DFT results

* CH3CH(CH3)NCC adsorbed on Co/Si-terminated CoSi2(110): rev-vdW-DF2 minimum adsorbate–surface C–Si distance 1.87 Å, minimum adsorbate–surface N–Si distance 1.79 Å, minimum adsorbate–surface N–Co distance 2.12 Å, longest intra-adsorbate C-C bond length 1.53 Å, longest carbon-nitrogen bond length in the adsorbate 1.50 Å